Computed values

La2AgGaTe5 (Cmc21) was studied in r2SCAN+rVV10, where its per-atom electron population of the occupied Ag(4d) states equals 9.9, its barycentre of the filled part of the Ag 4d band referenced to the valence band edge Ev equals -3.63 eV, its per-atom electron population of the occupied La(5d) states equals 1.9, its per-atom electron population of the occupied La(4f) states equals 0.2, its barycentre of the filled part of the La 4f band referenced to the valence band edge Ev equals -1.36 eV and its per-atom electron population of the occupied Ga(4s) states equals 1.2.
Hf6Si2B (P-62m, #189) was studied in r2SCAN, where its per-atom electron population of the occupied Hf(5d) states equals 3.1, its mean energy of the filled hafnium 5d states measured from the Fermi level equals -1.74 eV, its per-atom electron population of the occupied Si(3p) states equals 3.0, its mean energy of the filled silicon 3p states measured from the Fermi level equals -2.80 eV, its per-atom electron population of the occupied B(2p) states equals 2.6 and its mean energy of the filled boron 2p states measured from the Fermi level equals -2.37 eV.
TiVO3 (R3c, #161) was studied in r2SCAN+U, where its per-atom electron population of the occupied Ti(3d) states equals 2.0, its barycentre of the filled part of the Ti 3d band referenced to the valence band edge Ev equals -5.41 eV, its per-atom electron population of the occupied V(3d) states equals 3.4, its barycentre of the filled part of the V 3d band referenced to the valence band edge Ev equals -1.73 eV, its per-atom electron population of the occupied O(2p) states equals 5.0 and its barycentre of the filled part of the O 2p band referenced to the valence band edge Ev equals -5.40 eV.
Within r2SCAN+rVV10, GdSbTe3 (R3m) is found to have a per-atom electron population of the occupied Gd(5d) states of 2.0, a per-atom electron population of the occupied Gd(4f) states of 7.1, a barycentre of the filled part of the Gd 4f band referenced to the valence band edge Ev of -5.24 eV, a per-atom electron population of the occupied Sb(5s) states of 1.9, a barycentre of the filled part of the Sb 5s band referenced to the valence band edge Ev of -8.95 eV and a per-atom electron population of the occupied Sb(5p) states of 2.7.